Simulation summary

Within LAK on r2SCAN geometries, an O atom (bonded to 2 Ga and 1 Zn; 3.57 Å from the defect) at interstitial H (charge -1; as a hydroxyl; nearest metals Ga at 2.4 Å, Ga at 2.6 Å, Zn at 2.9 Å, In at 2.9 Å and Zn at 3.0 Å) in amorphous InGaZnO₄ (remark: such values missed their lab check; a learned potential made the glass; it may ionize in a larger cell; metals trap two of the electrons, and in HSE06 such forms are almost never as stable as charge +1; includes a lasting rearrangement of the glass) is found to have a NQCC C_Q for ¹⁷O of 5.36 MHz.
An O atom (bonded to 3 In at 2.08 to 2.14 Å) in amorphous In-Zn oxide (In:Zn = 2:1) (defect-free, quenched sample 2) was studied in r2SCAN meta-GGA (remark: such values missed their lab check; a learned potential made the glass), where its NQCC C_Q for ¹⁷O equals 3.93 MHz and its asymmetry η_Q of the quadrupole coupling tensor equals 0.47.